Simulation summary

Cs$_3$H$_2$F (P$\bar{3}$m1) by PET-MAD-S 1.6 (machine-learned potential) => c$_{44}$ 12.25 GPa, isotropic Poisson ratio (VRH) 0.230, polycrystalline longitudinal sound velocity 2.497 km s⁻¹, isotropic aggregate V$_S$ 1.478 km s⁻¹, Debye temperature (elastic) 156.6 K
Ca$_2$PtAu (Fm$\bar{3}$m) by r2SCAN => c$_{44}$ 30.86 GPa, isotropic Poisson ratio (VRH) 0.313, polycrystalline longitudinal sound velocity 3.429 km s⁻¹, isotropic aggregate V$_S$ 1.790 km s⁻¹, Debye temperature (elastic) 212.2 K